Calculated properties

When P-3m1 ZrTe2(0001) on R-3m RbTmO2(0001) is calculated with r²SCAN+rVV10 with HSE06 band edges (remark: this method failed a lab check: a barrier's change between two metals on one substrate; 4f levels left out), the Schottky barrier to the conduction band is 4.34 eV and the Schottky barrier to the valence band is 0.77 eV.
We ran r²SCAN with HSE06 band edges on the interface between gallium and AlGaN<sub>2</sub>(10-10) (remark: this method failed its lab check) and found that its Schottky barrier to the conduction band is 1.49 eV and its Schottky barrier to the valence band is 2.70 eV.